Calculated properties

## orthorhombic Au1 Pb4 (Ccce), Ccce (Ccca) before relaxation
MS2 results
D(E) averaged from about 0.2 eV below to about 0.2 eV above E_F: 0.477 states/eV per atom

## PdPt2NiSi4 (Pm), at 4 GPa
LAK results
D(E) averaged from about 0.2 eV below to about 0.2 eV above E_F: 0.249 states/eV per atom

## orthorhombic nickel monosilicide (Pmmn)
PBE results
D(E) averaged from about 0.2 eV below to about 0.2 eV above E_F: 0.289 states/eV per atom
Fermi-surface average of v_F: 5.718 10⁵ m/s

## orthorhombic Ge4 V1 Zr1 (F222)
WC results
remark: doubtful: the k-mesh, or the interpolation on it, may be too coarse
D(E) averaged from about 0.2 eV below to about 0.2 eV above E_F: 0.403 states/eV per atom